Calculated properties

Within HSE06@PBE, the (11-20) surface of Ca2SbBr [P-6m2] (5.3 Å film) is found to have an ionization energy of 4.57 eV.
Within RPBE+D3, a (11-20)-oriented Al3P2As surface [No. 156] (slab thickness = 9.9 Å) (remark: doubtful: it includes the strain energy of another functional's geometry) is found to have a surface energy of 0.98 J/m².
Within PBE, a (010)-oriented Nb2O5 surface [No. 59] (slab thickness = 12.9 Å) is found to have an electron affinity of 4.74 eV. Experimentally, Nb2O5 (phase not stated) has an electron affinity of 4.25 eV (from conduction band minimum versus vacuum).
Within r2SCAN, rutile VO2 is found to have a density of states within about 0.2 eV of the Fermi level of 0.781 states/eV per atom.
Within PBE, the (111) surface plane of ceria (CeO2) (slab thickness = 6.3 Å) is found to have an electron affinity of 4.47 eV. In the lab, CeO2 (Fm-3m) shows an electron affinity of 4 eV (from conduction band minimum versus vacuum).
a (11-20)-oriented ZnCdMg2O4 surface [No. 156] (slab thickness = 8.3 Å) was studied in HSE06, where its ionization energy equals 6.62 eV.
Nb2AsP [Imm2] was studied in PBEsol (remark: without LO-TO splitting), where its highest zone-center phonon equals 377 cm⁻¹.
SrCaPb2Ti4O12 [I4/mmm] was studied in PBE (remark: doubtful), where its hole mass (harmonic mean over directions) equals 1.488 m_e.